Calculated properties

DFT (PBEsol) predicts that a neutral Ga-on-Sb antisite (site 4 of 5) in In4Ga2AsSb5 [P3m1] (36-atom cell, from the pure elements) (remark: doubtful) has an energy of formation of 1.05 eV. DFT (PBEsol) gives a neutral Ge vacancy (site 3 of 3) in SnGe [P-1] (24-atom cell) a D(E) averaged from about 0.4 eV below to about 0.4 eV above E<sub>F</sub> of 0.311 states/eV per atom. DFT (PBEsol) gives a (001) slab of iron aluminum germanide (FeAlGe) [P4/nmm] (film thickness 5.5 Å) a work function of 4.16 eV. BEEF-vdW gives a (010) slab of Hf-Co-Zn compound HfCo<sub>6</sub>Zn<sub>5</sub> [Cmmm] (film thickness 12.2 Å) a work function of 4.84 eV. r2SCAN meta-GGA predicts that the neutral point defect Ar<sub>i</sub> in Au-Ag compound Au<sub>7</sub>Ag<sub>2</sub> [P-31m] (27-site supercell) has a maximum host-atom displacement of 0.503 angstrom. SG4 gives Zr3Co4Ge4 [Immm] a D(E) averaged from about 0.4 eV below to about 0.4 eV above E<sub>F</sub> of 0.753 states/eV per atom. DFT-LDA predicts that a sheet of HgTlF6 [P-1] (2 layers) (remark: doubtful: the average over energy may be far from the value at the Fermi level itself, and can even change the other way) has a D(E) averaged from about 0.2 eV below to about 0.2 eV above E<sub>F</sub> of 0.583 states/eV per atom. PBEsol+DMFT gives a (110)-oriented slab of cesium thallium manganese chloride (Cs<sub>2</sub>TlMnCl<sub>6</sub>) (ca. 8 Å thick, in the ordered crystal's own setting) a max. long-lived d moment (PM state) of 4.042 μB and a largest instantaneous d-electron local moment of 4.130 μB. DFT (PBEsol) gives the neutral point defect Zn<sub>i</sub> in yttrium zinc selenide (Y<sub>6</sub>ZnSe<sub>5</sub>) [C2/m] (36-site supercell) a D(E) averaged from about 0.4 eV below to about 0.4 eV above E<sub>F</sub> of 0.417 states/eV per atom. HSE06 hybrid DFT predicts that Ga<sub>6</sub>NP<sub>4</sub>As [R3] has a harmonic mean of the directional hole effective masses of 0.357 m₀. HSE06 hybrid DFT gives the Ba-Zn compound Ba<sub>2</sub>Zn [I4/mmm] (remark: doubtful: it includes the strain energy of another functional's geometry) an E<sub>f</sub> of -0.13 eV atom⁻¹. HSE12 gives a two-dimensional structure of Bi<sub>2</sub>Sb<sub>2</sub>S<sub>3</sub>Te<sub>3</sub> an ionization potential (IP) of 5.42 eV. vdW-DF2 gives CdHg<sub>5</sub>S<sub>2</sub>Te<sub>4</sub> [P3m1] a calculated E<sub>LUMO</sub> − E<sub>HOMO</sub> of 0.000 eV. PBEsol+SOC predicts that the point defect Cu<sub>Zn</sub> in sodium lithium zinc oxide (NaLiZnO<sub>2</sub>) [P3m1] (substituted fraction x = 1/9) has a net μ<sub>spin</sub> per cell of 0.973 μB, a highest spin magnetic moment among all atomic sites of 0.510 μB and a largest single-atom μ<sub>orb</sub> (magnitude) of 0.028 μB. rev-vdW-DF2 predicts that Nb<sub>6</sub>Si<sub>3</sub>S<sub>3</sub>Te<sub>2</sub>Se [P31m] has an atomic volume of 20.4 Å^3/atom. PBEsol+DMFT gives the neutral point defect Vac<sub>Mn</sub> in MnTiF<sub>6</sub> (manganese fluorotitanate) [Fm-3m] (32-site supercell) (remark: doubtful: the run may have ended in a false, metastable or unconverged electronic or spin state) a max. long-lived d moment (PM state) of 3.935 μB and a largest instantaneous d-electron local moment of 3.971 μB.